DFT results

When reacted Ta(NMe2)5 (split into C8H23N4Ta (on N and Si), H (on N) and C2H6N (on Si)) on clean β-Si₃N₄(0001) slab (areal coverage of 0.67 per square nanometer) is calculated with r²SCAN on r²SCAN+rVV10 geometries (remark: the surface is metastable, as it has a lower form; other products may be lower), the change in the vacuum energy level from the adsorbate-free to the adsorbate-covered surface is -1.85 eV.
We ran r²SCAN on r²SCAN+rVV10 geometries on the adsorbed product of the step O-H* + O-GeCl3* → (O)2GeCl2* + HCl (earlier: GeCl4 binds at O-H and loses Cl as HCl) on amorphous SiO₂ with 4.1 OH groups/nm² (areal coverage of 0.69 per square nanometer) (remark: one small patch, and a learned potential made the glass; the surface is metastable, as it has a lower form; the product may have lower forms) and found that its change in the vacuum energy level from the adsorbate-free to the adsorbate-covered surface is 0.09 eV.
We ran r²SCAN on r²SCAN+rVV10 geometries on reacted SiH2I2 (split into ClH2ISi (with Cl from the slab, with no bond to the surface) and I (on Ge)) on Si0.5Ge0.5(100)-(2×1), with one Cl on each dimer atom (coverage 0.82 per nm²) (remark: one random arrangement of the alloy; other products may be lower) and found that its change in the vacuum energy level from the adsorbate-free to the adsorbate-covered surface is 0.00 eV.
We ran r²SCAN on r²SCAN+rVV10 geometries on intact adsorbed CO2 on a-Al₂O₃ (7.2 F/nm²) (areal coverage of 0.90 per square nanometer) (remark: one small patch, and a learned potential made the glass; the surface is metastable, as it has a lower form) and found that its change in the vacuum energy level from the adsorbate-free to the adsorbate-covered surface is -0.57 eV.
When reacted ClF3 (split into ClF (with no bond to the surface), CH3F (with CH3 from the slab, with no bond to the surface) and F (on Si)) on Si(111), with one CH3 on each top Si atom (coverage 0.87 per nm²) is calculated with r²SCAN on r²SCAN+rVV10 geometries (remark: other products may be lower), the change in the vacuum energy level from the adsorbate-free to the adsorbate-covered surface is 0.62 eV.
We ran r²SCAN on r²SCAN+rVV10 geometries on the adsorbed product of the step O-H* + AlCl3 → O-AlCl2* + HCl on hydroxylated h-La₂O₃(0001) with 10.0 OH nm⁻² (areal coverage of 0.83 per square nanometer) (remark: one of several forms of this termination; the surface is metastable, as it has a lower form; the product may have lower forms) and found that its change in the vacuum energy level from the adsorbate-free to the adsorbate-covered surface is 1.21 eV.
When intact adsorbed MoO2Cl2 on NH₂/H-terminated AlN(10-10) (one NH₂ on each top-layer Al, one H on each top-layer N) (areal coverage of 1.08 per square nanometer) is calculated with r²SCAN on r²SCAN+rVV10 geometries, the change in the vacuum energy level from the adsorbate-free to the adsorbate-covered surface is 1.98 eV.
When intact adsorbed Al(NMe2)3 on amorphous HfO₂ with 6.7 OH groups/nm² (areal coverage of 0.84 per square nanometer) is calculated with r²SCAN on r²SCAN+rVV10 geometries (remark: one small patch, and a learned potential made the glass; at best metastable, as a reacted form is lower), the change in the vacuum energy level from the adsorbate-free to the adsorbate-covered surface is -0.16 eV.